1. trigonal Te3S (P3121), temperature: 600, bands: hse06, carriers: electrons, doping: 19: AMSET without the carriers' screening of phonons (r²SCAN's bands fitted to HSE06's, with spin-orbit coupling) Seebeck coefficient with 10¹⁹ electrons per cm³ at 600 K by AMSET -388 μV/K, peak power factor with electrons at 600 K by AMSET 20.7 μW/(cm K²), peak power factor with electrons at 600 K by AMSET along the best axis 21.3 μW/(cm K²), ratio of the best axis's peak power factor with electrons at 600 K by AMSET to the worst axis's at that doping 1.0, peak figure of merit with electrons at 600 K for an assumed lattice 0.82